Computed values

With GGA-PBEsol, we obtain for GaAl3Mg2O8 (#166) a polycrystalline shear wave velocity of 4.845 km/s and a θD^el of 752.9 K. With r²SCAN+SOC, we obtain for a Ca atom occupying a Rh lattice site in RhTi2 (#139) (1 out of 9) a substitutional energy of 4.87 eV. Calculations on a neutral Si vacancy (site 3 of 3) in CoSi4 (P3121) (30-atom cell, Si-rich) with HSE06 (remark: doubtful: it includes the strain energy of another functional's geometry) yield a ΔEf of 1.67 eV. With GGA-PBEsol, we obtain for the (001) facet of ZnAs2 (zinc diarsenide) (#96) (film thickness 19.3 Å) an E_vac − E_VBM of 4.70 eV. Calculations on a Fe atom occupying a Sn lattice site (site 2 of 2) in Sn2ZnHgSb4 (#82) (1 out of 8) with r²SCAN+rVV10 yield a substitutional energy of 1.43 eV. With GGA-PBEsol, we obtain for Rh2Pd (I4/mmm) a density of electronic states g(E) within roughly 0.4 eV on either side of the Fermi level of 1.596 states/eV per atom. Calculations on a freestanding sheet of GeBiTe3 (#11) (1L) with HSE06 (remark: doubtful: it includes the strain energy of another functional's geometry) yield an E_f of -0.07 eV per atom. With N12, we obtain for PdRbCsH2 (#63) an electron band mass of 0.38 m0.